Simulation summary

According to HSE, the vacancy–S complex (VO–SO) in theta-Al2O3 (ground-state configuration along the migration path) (remark: not checked against measurements) has a lowest principal value of the elastic dipole (positive if it expands the crystal) (charge 0) of 6.1 eV, a middle principal value of the elastic dipole (positive if it expands the crystal) (charge 0) of 6.7 eV and a highest principal value of the elastic dipole (positive if it expands the crystal) (charge 0) of 20.1 eV.